1. Cd3SSeTe [P3m1], I substituting for S (site 1 of 2), 25% I: HSEsol (remark: doubtful: the moment doesn't fit the electron count, so bands are partly filled on this k-mesh) calculated gap between filled and empty levels 0.000 eV, net spin moment of the cell 0.556 μB, largest spin moment on one atom 0.137 μB
2. PtS2 [P-3m1], Cl substituting for S, under -0.8% of biaxial strain in the (0001) plane, 1 in 18: PBE+D3(BJ) calculated gap between filled and empty levels 0.000 eV
3. cubic Al2CoO4 [Fd-3m, cubic]: PBE calculated gap between filled and empty levels 0.937 eV
4. tetragonal ordered Sn0.25Si0.75 [P-4m2, tetragonal], Bi replacing Sn, 1 in 8: r²SCAN calculated gap between filled and empty levels 0.000 eV